* Sb₂S₃ (space group Pnma), nanosheet, 1-layer-thick film: PBE+D3(BJ) formation energy -0.24 eV per atom
* Si₂CGe (space group R3m): GGA-PBEsol volume 14.7 Å³ per atom
* Nb (space group Im-3m), (111) surface, 10.5 Å film: DFT-LDA density of states within about 0.2 eV of the Fermi level 1.296 states/eV per atom
* SnBiSbTe4 (space group R3m), sheet, 1 layer: optB88-vdW (remark: doubtful) ionization energy 5.23 eV
* Al₅Ga₃Te₃Se₃S₂ (space group Pm): DFT-LDA electron effective mass 0.47 electron masses
* MoPt2-type VPt₂, (010) slab, 5.7 Å thin film: GGA-PBE density of states within about 0.2 eV of the Fermi level 1.491 states/eV per atom
* C-type Sc₂O₃, neutral vacant Sc site (Va_Sc) (site 1 of 2), 40-atom supercell, Sc-rich conditions: GGA-PBE (remark: doubtful: it includes the strain energy of another functional's geometry) formation energy 13.60 eV
* Sb₄Se₃Te₃ (space group C2/m): GGA-PBEsol formation energy -0.18 eV per atom